hexagonal Ho$_{3}$Fe$_{11}$B$_{4}$ (space group P6/mmm, No. 191) by DFT (r2SCAN) -> crystallographic density D$_{x}$ 8.44 g cm⁻³, density of states at the Fermi energy 0.38 per eV per atom
monoclinic Cu$_{2}$NiN$_{2}$F$_{4}$ (space group P2/m, No. 10) by r2SCAN+rVV10 -> crystallographic density D$_{x}$ 4.45 g cm⁻³, energy above the convex hull of competing phases 80 meV/atom, atomization energy per atom 4.23 eV atom⁻¹
tetragonal Ta$_{2}$Au$_{2}$Ge (space group I4/mmm, No. 139) by DFT (r2SCAN) -> crystallographic density D$_{x}$ 16.26 g cm⁻³, energy above the convex hull of competing phases 188 meV/atom, atomization energy per atom 5.38 eV atom⁻¹, density of states at the Fermi energy 0.59 per eV per atom
tetragonal MnFeN$_{2}$ (space group P$\bar{4}$m2, No. 115) by DFT (r2SCAN) -> crystallographic density D$_{x}$ 5.34 g cm⁻³, energy above the convex hull of competing phases 52 meV/atom, atomization energy per atom 4.68 eV atom⁻¹, density of states at the Fermi energy 0.36 per eV per atom